First-principles data

compound & symmetry & functional & largest atomic moment [μB] & magnetisation [T] & size of the spin polarisation at Fermi level [%] & lead of parallel spins over the best other order [meV per magnetic atom] \\
\hline
Sr₈Fe₂As₂O₇ & R3̄m, no. 166 & DFT (r2SCAN) & 2.79 & 0.00 & 0.0 & -29 \\